Computed values

1. Ru3CoCu6Al2 in Cm, +4.5% uniaxial strain along [010]: GGA-PBEsol unit-cell edge length a 13.48 Å, b-axis length 4.146 Å, c-axis lattice parameter 5.857 Å, mass density 8.959 g/cc, nearest-neighbor distance averaged over all atoms 2.453 Å, shortest Cu nearest-neighbour distance 2.404 Å
2. Mg2Ti4CN in P-3m1, trigonal: DFT-LDA (remark: doubtful: it includes the strain energy of another functional's geometry) formation energy per atom -0.89 eV atom⁻¹
3. C12H8Br2AgN4 in P-1, triclinic: r2SCAN+D3(BJ) mass density 2.378 g/cc, nearest-neighbor distance averaged over all atoms 1.288 Å, unit-cell edge length a 7.114 Å, b-axis length 7.183 Å, c-axis lattice parameter 8.046 Å, mean Ag-site bond distance (CN = 2) 2.194 Å
4. Ni3Te4 in R-3m, rhombohedral, at 5 GPa: HISS V/N 18.7 Å³/atom
5. HfRh5 in Cmmm, +1% biaxial strain in the (001) plane: HSE12s near-Fermi-level density of states (DOS, window half-width ≈ 0.2 eV) 0.688 states/eV per atom, strain-induced change in total energy 3.585 meV per atom, half-trace of the in-plane stress tensor (compression negative) 3.820 GPa
6. Fe5CoGa2 in Pbam, orthorhombic: BEEF-vdW magnetization M 1.64 Bohr magnetons per atom
7. Sc2GeO5 in C2/c, monoclinic, +2% uniaxial strain along [010]: HSE effective mass of electrons 0.65 m_e
8. Nb5Pb in Cmmm, orthorhombic, +2.4% shear strain between [001] and [100]: PET-MAD-S 1.6 (machine-learned potential) strain-induced change in total energy 1.661 meV per atom, τ 1.223 GPa